Computed values

crystal; space group; theory; result
BaLaZn4; Imm2; DFT (r2SCAN); "optical reflectivity R at 450 nm 55 %; optical reflectivity R at 550 nm 65 %; optical reflectivity R at 633 nm 61 %; optical reflectivity R at 650 nm 60 %"
Zn3CaSr; Cmcm, No. 63; DFT (r2SCAN); "shortest Zn–Zn distance 2.60 Å; distance between the nearest calcium and zinc atoms 3.10 Å; distance between the nearest strontium and zinc atoms 3.34 Å"
NiTi2Te4; C2/m; DFT (r2SCAN); ΔEf -0.6 eV atom⁻¹
AgGdTlTe3; Cmcm, No. 63; r2SCAN+rVV10; "mean Bader basin volume V_Bader of Tl 29.4 Å³; mean Bader basin volume V_Bader of Ag 21.8 Å³; mean Bader basin volume V_Bader of Gd 18.4 Å³; mean Bader basin volume V_Bader of Te 38.4 Å³"
CsMg4Pb2; R-3m; DFT (r2SCAN); "interband part of Im ε(ω) at a photon energy of 0.5 eV 12; interband part of Im ε(ω) at a photon energy of 0.75 eV 25; interband part of Im ε(ω) at a photon energy of 1 eV 11; interband part of Im ε(ω) at a photon energy of 1.25 eV 20; interband part of Im ε(ω) at a photon energy of 1.5 eV 28; interband part of Im ε(ω) at a photon energy of 2 eV 21"
SnMgCa2Cl8; P2/m, No. 10; r2SCAN + spin-orbit coupling; "SOC-induced valence-band spin splitting 0.00 meV; spin-splitting parameter α of the valence band 0.00 eV Å; spin splitting of the conduction band 0.00 meV; linear spin-splitting coefficient of the conduction band 0.00 eV Å"
InSn3; I4/mmm; DFT (r2SCAN); "interband part of Im ε(ω) at a photon energy of 0.5 eV 67; interband part of Im ε(ω) at a photon energy of 0.75 eV 63; interband part of Im ε(ω) at a photon energy of 1 eV 37; interband part of Im ε(ω) at a photon energy of 1.25 eV 32; interband part of Im ε(ω) at a photon energy of 1.5 eV 29; interband part of Im ε(ω) at a photon energy of 2 eV 33"
CaY3Au2; Pmc21; DFT (r2SCAN); "interband part of Im ε(ω) at a photon energy of 0.5 eV 58; interband part of Im ε(ω) at a photon energy of 0.75 eV 35; interband part of Im ε(ω) at a photon energy of 1 eV 22; interband part of Im ε(ω) at a photon energy of 1.25 eV 18; interband part of Im ε(ω) at a photon energy of 1.5 eV 18; interband part of Im ε(ω) at a photon energy of 2 eV 15"
Ga2CuPd4Y; R-3m, No. 166; DFT (r2SCAN); "interband part of Im ε(ω) at a photon energy of 0.5 eV 79; interband part of Im ε(ω) at a photon energy of 0.75 eV 38; interband part of Im ε(ω) at a photon energy of 1 eV 25; interband part of Im ε(ω) at a photon energy of 1.25 eV 20; interband part of Im ε(ω) at a photon energy of 1.5 eV 17; interband part of Im ε(ω) at a photon energy of 2 eV 10"
Na6W6O25Se2; C2, No. 5; DFT (r2SCAN); "W 5d PDOS per atom integrated over occupied states 3.1; band center ε_5d − E_VBM of occupied W states -4.51 eV; Se 4p PDOS per atom integrated over occupied states 2.1; band center ε_4p − E_VBM of occupied Se states -4.61 eV; O 2p PDOS per atom integrated over occupied states 4.9; band center ε_2p − E_VBM of occupied O states -2.78 eV"
La3CmO7; Cmcm, No. 63; DFT (r2SCAN); "La 5d PDOS per atom integrated over occupied states 1.1; band center ε_5d − E_VBM of occupied La states -2.87 eV; La 4f PDOS per atom integrated over occupied states 0.2; band center ε_4f − E_VBM of occupied La states -1.86 eV; per-atom curium 6d orbital population (occupied states) 1.4; occupied Cm 6d band center relative to the VBM -3.60 eV"
BeCuScP2; P3m1, No. 156; DFT (r2SCAN); "mean Bader basin volume V_Bader of Sc 10.5 Å³; mean Bader basin volume V_Bader of Cu 12.5 Å³; mean Bader basin volume V_Bader of Be 2.4 Å³; mean Bader basin volume V_Bader of P 24.6 Å³"